r2SCAN+rVV10 predicts that YHfSnN3 (C2/m) has a formation energy of -1.40 eV/atom.
r2SCAN+rVV10 gives FeIrGa (Pnma) a volume of 13.5 Å³/atom.
r2SCAN predicts that In3C2 (Pmmm) has a density of 6.25 g/cm³, a cohesive energy of 4.38 eV/atom and a states at Fermi level of 0.304 per eV per atom.
r2SCAN predicts that LiMnTe2 (Pnnm) has a magnetic moment of 1.00 μB/atom.
HSE06 predicts that GeSiON2 (Cm) has a calculated band gap of 5.26 eV.
r2SCAN+DMFT at 600 K with a fixed double counting, paramagnetic gives Zr2Mn3Ga (P6_3/mmc) (double counting: fixed, bands: r2scan, kelvin: 600) a paramagnet's gap by DMFT of 0.0 eV, a lasting local moment by DMFT of 1.58 μB and an instantaneous local moment by DMFT of 2.59 μB.
r2SCAN+U predicts that Co2MnWO6 (R3) has a density of 6.86 g/cm³ and an energy above competing phases of 43 meV/atom.
r2SCAN+rVV10 predicts that MgCoCuZn2As3 (R3m) has a largest atomic moment of 1.75 μB, a magnetisation of 0.00 T, a size of the spin polarisation at Fermi level of 0.00 % and a lead of parallel spins over the best other order of -9 meV per magnetic atom.
r2SCAN+rVV10 gives AuSiNS (P2_1/c) a volume of 16.7 Å³/atom.
r2SCAN+rVV10 predicts that YSbSe4 (Pmn2_1) has a volume of 27.1 Å³/atom.
r2SCAN predicts that LiBeSc5V2N8 (P3m1) has a magnetic moment of 0.00 μB/atom.
r2SCAN predicts that Li3Fe4As4 (P4mm) has a largest atomic moment of 2.76 μB, a magnetisation of 0.00 T, a size of the spin polarisation at Fermi level of 0.00 % and a lead of parallel spins over the best other order of -181 meV per magnetic atom.
r2SCAN+rVV10 gives MgNi5As4 (I4/mmm) a volume of 14.4 Å³/atom.
r2SCAN+rVV10 predicts that ScCr2As2 (Cmcm) has a volume of 17.1 Å³/atom.
r2SCAN predicts that BaCaMgTe3 (Cmcm) has a volume of 35.0 Å³/atom.
r2SCAN predicts that Ca2C2Te (C2/m) has a formation energy of -0.82 eV/atom.